{"compound": "ordered Hf1.75Ti0.25Ir", "space_group": "Cm", "system": "distant pair", "method": "r²SCAN", "remark": "doubtful: the cells may differ in a second way, such as a distortion that only some of them made, so their differences needn't come from the stated change", "E_int of the pair (< 0 for attraction) [eV]": -0.325}
{"compound": "Au3TaSe4", "space_group": "P-43m", "method": "PBEsol", "theoretical largest spacing between adjacent energy levels near the Fermi level [eV]": 0.382, "theoretical HOMO-LUMO gap [eV]": 0.382}
{"compound": "MgZn3S3Se", "space_group": "P3m1", "system": "(11-20)-oriented surface, 9.7 Å slab", "method": "LDA", "theoretical minimum vertical band gap [eV]": 2.162}
{"compound": "Al₂B₅N₇", "space_group": "R3m, No. 160", "system": "substitutional Zn on the B site (site 2 of 5), 5% Zn-doped", "method": "PBEsol", "remark": "doubtful", "total magnetization of the cell [μB]": 0.122, "highest spin magnetic moment among all atomic sites [μB]": 0.021}
{"compound": "MnPd4Al5", "space_group": "P4/mmm", "system": "(1 1 0)-oriented surface, 6.4 Å slab", "method": "PBEsol", "electron work function [eV]": 4.79}
{"compound": "Zr2Ti3VN8", "space_group": "Cm", "method": "r2SCAN+D3(BJ)", "remark": "doubtful: the cell and its end members may not have kept one structure", "E_mix (ref. ZrTi2N4 and ZrV2N4, both Cmcm) [meV/atom]": -12.88}
{"compound": "Na2SVO4F3", "space_group": "P-1", "system": "point defect Va_O^0 (site 1 of 4), supercell size: 44 atoms", "method": "HSE06", "remark": "doubtful", "theoretical largest spacing between adjacent energy levels near the Fermi level [eV]": 3.176}
{"compound": "CoTi2S4", "space_group": "C2/m", "system": "(001) surface, 10.2 Å film", "method": "PBEsol", "near-Fermi-level density of states (DOS, window half-width ≈ 0.2 eV) [states/eV per atom]": 0.535}
{"compound": "Bi2In2Sb2Te9", "space_group": "C2/m", "system": "sheet, 1 layer", "method": "SOGGA", "theoretical energy band gap [eV]": 0.41}
{"compound": "ZnAs4", "space_group": "P2_1/c", "method": "PBEsol", "near-Fermi-level density of states (DOS, window half-width ≈ 0.4 eV) [states/eV per atom]": 0.167}
{"compound": "Cs2RbFeF6", "space_group": "Fm-3m", "system": "(1 1 0)-oriented surface, 13.0 Å slab", "method": "HSE06", "electron affinity [eV]": 2.27}
{"compound": "Cd3SeTe2", "space_group": "Cc", "system": "(0 1 0)-oriented surface, 6.7 Å slab", "method": "HSE06", "theoretical energy band gap [eV]": 2.17}
{"compound": "Sr4Ir4Ga2SiGe", "space_group": "I4mm", "method": "r²SCAN", "formation energy from the elements [eV/atom]": -0.69}
{"compound": "gamma titanium aluminide", "system": "point defect Cu_Al, substitution level 1/16", "method": "PBEsol", "near-Fermi-level density of states (DOS, window half-width ≈ 0.4 eV) [states/eV per atom]": 0.915}
{"compound": "GaMoO4F", "space_group": "P4/nmm", "method": "r2SCAN+rVV10", "remark": "doubtful: it includes the strain energy of another functional's geometry", "formation energy from the elements [eV/atom]": -2.28}
{"compound": "AsP3", "system": "point defect Pb_As in a sheet, substitution level 1/12", "method": "LDA", "total magnetization of the cell [μB]": 1, "highest spin magnetic moment among all atomic sites [μB]": 0.192}
{"compound": "BaCa2Au2", "space_group": "I4/mmm", "system": "Cd substituting for Au, 1 in 10", "method": "SevenNet-0 (machine-learned potential)", "substitution energy E_sub [eV]": 0.88}
{"compound": "SrIrBN", "space_group": "P4/nmm", "method": "PBEsol", "V/N [Å³/atom]": 14.1}
{"compound": "CaZn3Ga", "space_group": "I4mm", "system": "Li substituting for Ga, 1 in 5", "method": "r2SCAN+D3(BJ)-ATM+SOC", "near-Fermi-level density of states (DOS, window half-width ≈ 0.4 eV) [states/eV per atom]": 0.406}
{"compound": "W2CrTeO12", "space_group": "P1", "system": "point defect Va_W^0 (5-fold site), supercell size: 32 atoms", "method": "DD-r2SCANH", "theoretical largest spacing between adjacent energy levels near the Fermi level [eV]": 3.321, "theoretical HOMO-LUMO gap [eV]": 3.321, "total magnetization of the cell [μB]": 6, "highest spin magnetic moment among all atomic sites [μB]": 1.774}
{"compound": "SrCaScCuO6", "space_group": "F-43m", "method": "SevenNet-0 (machine-learned potential)", "remark": "doubtful: the cell and its end members may not have kept one structure", "E_mix (ref. Sr2ScCuO6 and Ca2ScCuO6, both Fm-3m) [meV/atom]": 2.200}
{"compound": "Ti3Ge2", "space_group": "P4/mbm", "method": "PBEsol", "near-Fermi-level density of states (DOS, window half-width ≈ 0.4 eV) [states/eV per atom]": 0.806}
{"compound": "Ca6Pd5Ag", "system": "(010)-oriented film, ~15 Å slab cut parallel to {110} of the cubic parent structure, with La occupying the outermost Ca sites", "method": "PBEsol", "electron work function [eV]": 2.78}
{"compound": "delafossite CuAlO2", "space_group": "R-3m", "system": "W substituting for Al, 1 in 13", "method": "vdW-DF2", "remark": "doubtful: it includes the strain energy of another functional's geometry", "substitution energy E_sub [eV]": 5.96}